{"compound": "wurtzite AlN", "space_group": "P63mc", "system": "Ge on Al's site next to Y on Al's site, charge 0, spin 1/2, about C1 symmetry, nucleus: N with 2 Al at 1.83 to 1.84 Å, 1 Ge at 1.91 Å and 1 Y at 2.19 Å, 1.91 Å from the atom with the most spin", "method": "PBEsol on HSE06 geometries", "remark": "this charge is never the stable one; the sign means little, as η is near 1", "¹⁴N NQCC [MHz]": -1.97}